We ran DFT-r2SCAN on a Pt3Al4Si4(010) slab (Ibam, no. 72) and found that its surface energy per unit area is 1.13 J/m^2. When a TaWAs2(10-12) slab (P-6m2, no. 187) is calculated with r2SCAN+rVV10, the surface energy per unit area is 1.89 J/m^2. We ran DFT-r2SCAN on a Cs2NaP3O9(100) slab (P213, no. 198) (remark: perhaps lowered by a distortion) and found that its surface energy per unit area is 0.24 J/m^2. When the (001) surface of NiAl9 (P4/mmm) (no spin) is calculated with DFT-r2SCAN, the surface energy per unit area is 1.07 J/m^2. We ran r2SCAN+rVV10 on a Tl5SrTiVS8(100) slab (P2, no. 3) and found that its surface energy per unit area is 0.34 J/m^2. When a pyrite-type MgTe2(210) slab (Pa-3, no. 205) is calculated with r2SCAN+rVV10, the surface energy per unit area is 0.54 J/m^2. When the (10-13) surface of NbOF (P63mc) is calculated with r2SCAN+rVV10 (remark: may be polar), the surface energy per unit area is 1.43 J/m^2. When the (001) surface of Sc5Si2S3 (Pmmn) is calculated with DFT-r2SCAN, the surface energy per unit area is 0.61 J/m^2. We ran DFT-r2SCAN on the (100) surface of Ca4LaBiTa2O12 (P21) and found that its surface energy per unit area is 0.99 J/m^2. We ran DFT-r2SCAN on an Y3NiRh2(01-12) slab (P-3m1, no. 164) (treated as non-magnetic) and found that its surface energy per unit area is 1.29 J/m^2. When a Nb2Fe2SnTe(101) slab (P-4m2, no. 115) (treated as non-magnetic) is calculated with r2SCAN+rVV10 (remark: may be polar), the surface energy per unit area is 2.19 J/m^2. When a SiC2(100) slab (P43212, no. 96) is calculated with DFT-r2SCAN (remark: may be polar), the surface energy per unit area is 0.99 J/m^2.